compound & space group & theory & result \\
\hline
Zr6CoPd2 & P-62m & r²SCAN & spectral width of the hyperbolic regime 0.00 eV; mean ε2 over 800–2500 nm (interband only, no Drude term) 59 \\
LuMoO4Br & P-1 & r²SCAN & E_hull 0.0 meV per atom; cohesive energy per atom 5.83 eV atom⁻¹; theoretical density 5.72 g/cm3 \\